Calculated properties

We ran r²SCAN on Ag2PtF6 (P4_2/mnm) and found that its electron DOS effective mass is 4.0 m_e, its conduction band effective density of states Nc at 300 K is 2e+20 cm^-3, its splitting between the lowest and second-lowest conduction bands is 0.00 eV, its valence-band hole effective mass is 5.2 m_e, its hole DOS effective mass is 11 m_e and its valence band effective density of states Nv at 300 K is 9.5e+20 cm^-3.
When Ac2SbH3 (C2/m) is calculated with r²SCAN, the electron DOS effective mass is 0.94 m_e, the conduction band effective density of states Nc at 300 K is 2.3e+19 cm^-3, the splitting between the lowest and second-lowest conduction bands is 0.41 eV, the valence-band hole effective mass is 0.82 m_e, the hole DOS effective mass is 1.3 m_e and the valence band effective density of states Nv at 300 K is 3.6e+19 cm^-3.
When C21H14O5 (P-1) is calculated with r2SCAN+rVV10, the electron DOS effective mass is 2.9 m_e, the conduction band effective density of states Nc at 300 K is 1.2e+20 cm^-3, the splitting between the lowest and second-lowest conduction bands is 0.29 eV, the valence-band hole effective mass is 5.7 m_e, the hole DOS effective mass is 5.4 m_e and the valence band effective density of states Nv at 300 K is 3.1e+20 cm^-3.
We ran r²SCAN on CaLaON (Pmma) and found that its electron DOS effective mass is 1.1 m_e, its conduction band effective density of states Nc at 300 K is 3e+19 cm^-3, its splitting between the lowest and second-lowest conduction bands is 0.45 eV, its valence-band hole effective mass is 2.4 m_e, its hole DOS effective mass is 3.2 m_e and its valence band effective density of states Nv at 300 K is 1.5e+20 cm^-3.